Computed values

We ran rev-vdW-DF2 on the bond-breaking step CH3OH* → CH3O* + H* on oxygen-precovered ruthenium (10-15), 8.9 O nm⁻² (1.35 nm² surface supercell) (remark: this method missed its lab check on clean surfaces' barriers; the layer rearranges into a higher form than its reference, and a lower one may exist; the search may have missed a lower arrangement of the layer; any barrier to entering the layer is left out) and found that its energy of the activated complex relative to the reactant in the gas phase is 0.29 eV.

We ran RPBE//rev-vdW-DF2 on the bond-breaking step MoOCl3* → MoOCl2* + Cl* on hydrogen-precovered molybdenum (110), 10.7 H nm⁻² (1.12 nm² surface supercell) (remark: the barrier may be too low, as DFT didn't follow the whole path) and found that its energy of the activated complex relative to the reactant in the gas phase is -1.92 eV and its TS energy shift, covered minus clean surface, gas-referenced is 1.08 eV.

When the reaction AlH3(N(CH3)3)* → AlH3* + N(CH3)3* on Ir(111) precovered with 2.5 Me-amd per nm² (1.61 nm² cell, Me-amd: N,N'-dimethylacetamidinate) is calculated with rev-vdW-DF2 (remark: this method missed its lab check on clean surfaces' barriers; the barrier may be too high, as the path starts above the reactants' lowest state), the energy of the activated complex relative to the reactant in the gas phase is -1.98 eV.